Simulation summary

Formula, System, Theory, Remark, Result
reaction Ru(chd)(CO)* → Ru(CO)* + chd* on Ru(10-15), "chd: 1,3-cyclohexadiene", harmonic transition-state theory on r2SCAN+rVV10//rev-vdW-DF2, the same calculation in rev-vdW-DF2 missed its lab check on barriers, "log10 of the forward rate constant in s⁻¹ (200 °C) 5.9; log10 of the forward rate constant in s⁻¹ (300 °C) 7.3; log10 of the forward rate constant in s⁻¹ (400 °C) 8.3; log10 of the backward rate constant in s⁻¹ (300 °C, per site at unit coverages) 4.5"
decomposition of surface-bound CH3OH to surface-bound CH2OH and H on Mo(110) with 7.1 coadsorbed F atoms per nm², cell cross-section 1.12 nm^2, harmonic transition-state theory on RPBE//rev-vdW-DF2, "the barrier may be too high, as the path starts above the reactants' lowest state; the layer rearranges into a higher form than its reference, and a lower one may exist", log10 of the forward rate constant in s⁻¹ (200 °C) 2.3; log10 of the forward rate constant in s⁻¹ (300 °C) 4.1; log10 of the forward rate constant in s⁻¹ (400 °C) 5.4